DFT results

MnCl2 bulk phase (R-3m), etch reaction MnCl2(s) + NH3(g) → MnCl2(NH3)(g) by rev-vdW-DF2//r2SCAN+rVV10 (remark: only r2SCAN+rVV10 has a lab check's verdict) -> overall reaction energy per atom removed 0.93 eV
gaseous SiH(vinyl)⁻, doublet, anion of: hydrido(vinyl)silicon by ωB97X-D3(BJ) -> Si-H distance (center to ligand) 1.548 Å, Si-C distance (center to ligand) 1.886 Å, C-Si-H angle 95 degrees
gas-phase DEA reaction SbF2 + e⁻ → SbF + F⁻ by B2GP-PLYP-D3(BJ)//ωB97X-D3(BJ) (remark: not checked against measurements) -> thermochemical threshold energy at 0 K 1.12 eV
tetra-auricupride (AuCu) by r2SCAN + SOC (remark: not checked against measurements; the lattice has imaginary phonons at 295 K in one or more functionals) -> product ρλ of resistivity and mean free path (constant mean free path, along a) 8.01 ×10⁻¹⁶ Ω m², product ρλ of resistivity and mean free path (constant mean free path, along c) 8.88 ×10⁻¹⁶ Ω m², product ρλ of resistivity and mean free path (constant mean free path, averaged over directions) 8.28 ×10⁻¹⁶ Ω m²
clean RuAl(110), Cl atom (bonded to Al and 2 Ru of the surface) of reacted SiCl2 (split into ClSi (on Al and Ru) and Cl (on Al and Ru)), 1.00 nm⁻² coverage by r2SCAN on r2SCAN+rVV10 geometries (remark: other products may be lower) -> Bader charge of Cl (ground state) -0.63 e, Bader charge of Cl (with the core hole, counting its charge) -0.11 e, adsorbate's gain of Bader electrons with the core hole (which overstates the charge transfer) 0.58
half-Heusler CuMgSb, cell and coordinates from the r²SCAN meta-GGA by LAK -> ballistic conductance per area (across the (001) plane) 0.143 ×10¹⁵ S/m², ballistic conductance per area (across the (110) plane) 0.148 ×10¹⁵ S/m², ballistic conductance per area (across the (111) plane) 0.149 ×10¹⁵ S/m²
Os(0001) substrate with a pseudomorphic Re coating, film thickness of 3 monolayers by r2SCAN+rVV10 -> work function 5.16 eV, shortest distance from the first layer to substrate Os 2.66 Å, Bader charge per atom of the first layer 0.15 e, magnitude of the top layer's Hirshfeld spin moment per atom 0.00 μB, top layer's d-band centre relative to the Fermi level -0.50 eV
amorphous multicomponent oxide with In, Ga and Zn cations in a mole ratio of 1:3:2, O atom (bonded to 2 In, 1 Ga and 1 Zn; 3.88 Å from the defect) at interstitial H (charge -1; as H on metal; nearest metals Zn at 1.6 Å, Ga at 2.2 Å, Zn at 2.7 Å, Ga at 2.9 Å and In at 3.0 Å) by DFT (r2SCAN) (remark: not checked against measurements; a learned potential made the glass; usually not the lowest form at this charge; without the cell's charged background, about 0.2 eV higher per unit of positive charge; with the core hole its sign may differ) -> initial-state O 1s binding-energy shift (relative to its element's mean in the defect-free film) 0.42 eV, initial-state O 1s binding-energy shift (relative to the same atom without the defect) 0.01 eV
distorted cubic TaN(100) without adsorbates, O atom (bonded to C, and to Ta of the surface; O-C 1.28 Å, O-surface Ta 2.10 Å; one of 2 alike) of intact adsorbed Mo(CO)6, 0.65 nm⁻² coverage by r2SCAN ΔSCF on r2SCAN+rVV10 geometries (remark: not checked against measurements; the thin slab distorts; the surface is metastable, as it has a lower form; the slab is probably too thin, so it may be 0.4 eV off) -> core-level O 1s binding-energy shift (relative to O bonded to C in gaseous hexacarbonylmolybdenum, after adding the adsorbate-free surface's work function) -4.88 eV, initial-state part of the O 1s shift (relative to O bonded to C in gaseous hexacarbonylmolybdenum, after adding the adsorbate-free surface's work function) -2.17 eV, final-state (screening) part of the O 1s shift (relative to O bonded to C in gaseous hexacarbonylmolybdenum, after adding the adsorbate-free surface's work function) -2.71 eV
gaseous Fe(OH)⁺, quintet, cation of: hydroxoiron by ωB97X-D3(BJ) -> zero-point energy 0.312 eV
gaseous TiOI, name: iodooxotitanium by ωB97X-D3(BJ) -> harmonic wavenumber (mode 1 of 3 in ascending order) 83 cm-1, harmonic wavenumber (mode 2 of 3 in ascending order) 268 cm-1, harmonic wavenumber (mode 3 of 3 in ascending order) 1082 cm-1
polar Pca2₁ phase of ZrO2 with 6.25 cat.% Y and F on 3.12% of anion sites, zero external stress, one special quasi-random Zr30Y2O62F2 cell, domain-wall-free switching with interchange of the spacer and polar layers by HSE06 on r2SCAN+rVV10 geometries -> calculated band gap (at the transition state) 5.70 eV